tetragonal V2Fe5 (I4/mmm) by r2SCAN -> plasma frequency 2.84 eV, rms Fermi velocity 2.49 ×10⁵ m/s, resistivity times mean free path 17.3 ×10⁻¹⁶ Ω m², lowest plasma frequency 0.91 eV, highest plasma frequency 3.41 eV, resistivity times mean free path along best axis 12.1 ×10⁻¹⁶ Ω m²
tetragonal Pt8Te (I4/mmm) by r2SCAN -> plasma frequency 4.56 eV, rms Fermi velocity 3.69 ×10⁵ m/s, resistivity times mean free path 9.66 ×10⁻¹⁶ Ω m², lowest plasma frequency 4.36 eV, highest plasma frequency 4.94 eV, resistivity times mean free path along best axis 8.34 ×10⁻¹⁶ Ω m²
tetragonal Ag5Zn4Al (P4/mmm) by r2SCAN -> plasma frequency 8.18 eV, rms Fermi velocity 13.5 ×10⁵ m/s, resistivity times mean free path 10.2 ×10⁻¹⁶ Ω m², lowest plasma frequency 7.61 eV, highest plasma frequency 8.45 eV, resistivity times mean free path along best axis 9.49 ×10⁻¹⁶ Ω m²
hexagonal Sc3IrAl3Si2 (P-62m) by r2SCAN -> plasma frequency 2.83 eV, rms Fermi velocity 4.36 ×10⁵ m/s, resistivity times mean free path 28.3 ×10⁻¹⁶ Ω m², lowest plasma frequency 2.76 eV, highest plasma frequency 2.96 eV, resistivity times mean free path along best axis 21.6 ×10⁻¹⁶ Ω m²
monoclinic La4RhCu (P2_1/m) by r2SCAN -> plasma frequency 2.05 eV, rms Fermi velocity 2.29 ×10⁵ m/s, resistivity times mean free path 29.4 ×10⁻¹⁶ Ω m², lowest plasma frequency 1.77 eV, highest plasma frequency 2.51 eV, resistivity times mean free path along best axis 20.1 ×10⁻¹⁶ Ω m²
orthorhombic NbSn5 (Pmma) by r2SCAN -> plasma frequency 3.06 eV, rms Fermi velocity 4.55 ×10⁵ m/s, resistivity times mean free path 26.1 ×10⁻¹⁶ Ω m², lowest plasma frequency 2.90 eV, highest plasma frequency 3.33 eV, resistivity times mean free path along best axis 21.3 ×10⁻¹⁶ Ω m²
monoclinic PdVTe4 (Cm) by r²SCAN+rVV10 -> plasma frequency 2.11 eV, rms Fermi velocity 3.29 ×10⁵ m/s, resistivity times mean free path 40.1 ×10⁻¹⁶ Ω m², lowest plasma frequency 1.65 eV, highest plasma frequency 2.44 eV, resistivity times mean free path along best axis 32.7 ×10⁻¹⁶ Ω m²
tetragonal Nb2CoIr9 (P4/mmm) by r2SCAN -> plasma frequency 4.58 eV, rms Fermi velocity 4.47 ×10⁵ m/s, resistivity times mean free path 11.3 ×10⁻¹⁶ Ω m², lowest plasma frequency 3.07 eV, highest plasma frequency 5.17 eV, resistivity times mean free path along best axis 8.83 ×10⁻¹⁶ Ω m²
monoclinic PdPt10In6 (C2/m) by r2SCAN -> plasma frequency 4.39 eV, rms Fermi velocity 6.33 ×10⁵ m/s, resistivity times mean free path 17.7 ×10⁻¹⁶ Ω m², lowest plasma frequency 3.26 eV, highest plasma frequency 5.04 eV, resistivity times mean free path along best axis 14.8 ×10⁻¹⁶ Ω m²
orthorhombic HfZr2N (Cmc2_1) by r2SCAN -> plasma frequency 2.54 eV, rms Fermi velocity 2.71 ×10⁵ m/s, resistivity times mean free path 22.6 ×10⁻¹⁶ Ω m², lowest plasma frequency 1.60 eV, highest plasma frequency 3.25 eV, resistivity times mean free path along best axis 16.3 ×10⁻¹⁶ Ω m²
rhombohedral La3MnCo8 (R3m) by r2SCAN -> plasma frequency 1.73 eV, rms Fermi velocity 1.51 ×10⁵ m/s, resistivity times mean free path 27.9 ×10⁻¹⁶ Ω m², lowest plasma frequency 1.00 eV, highest plasma frequency 1.99 eV, resistivity times mean free path along best axis 21.9 ×10⁻¹⁶ Ω m²
orthorhombic ScZr2Se (Cmcm) by r2SCAN -> plasma frequency 2.10 eV, rms Fermi velocity 2.71 ×10⁵ m/s, resistivity times mean free path 35.2 ×10⁻¹⁶ Ω m², lowest plasma frequency 0.95 eV, highest plasma frequency 2.98 eV, resistivity times mean free path along best axis 19.7 ×10⁻¹⁶ Ω m²
triclinic BiFeOTe2 (P1) by r2SCAN -> plasma frequency 0.88 eV, rms Fermi velocity 1.58 ×10⁵ m/s, resistivity times mean free path 117 ×10⁻¹⁶ Ω m², lowest plasma frequency 0.52 eV, highest plasma frequency 1.26 eV, resistivity times mean free path along best axis 67.1 ×10⁻¹⁶ Ω m²
monoclinic NiZr4S8 (C2/m) by r2SCAN -> plasma frequency 1.35 eV, rms Fermi velocity 2.21 ×10⁵ m/s, resistivity times mean free path 66.3 ×10⁻¹⁶ Ω m², lowest plasma frequency 1.13 eV, highest plasma frequency 1.58 eV, resistivity times mean free path along best axis 46.4 ×10⁻¹⁶ Ω m²
La2Ni9Al (Cmmm) by r2SCAN -> plasma frequency 2.95 eV, rms Fermi velocity 2.62 ×10⁵ m/s, resistivity times mean free path 16.8 ×10⁻¹⁶ Ω m², lowest plasma frequency 2.84 eV, highest plasma frequency 3.12 eV, resistivity times mean free path along best axis 16.2 ×10⁻¹⁶ Ω m²
HfZrRh2Cu2In2 (P-4m2) by r2SCAN -> plasma frequency 4.07 eV, rms Fermi velocity 4.21 ×10⁵ m/s, resistivity times mean free path 12.8 ×10⁻¹⁶ Ω m², lowest plasma frequency 4.05 eV, highest plasma frequency 4.11 eV, resistivity times mean free path along best axis 12.8 ×10⁻¹⁶ Ω m²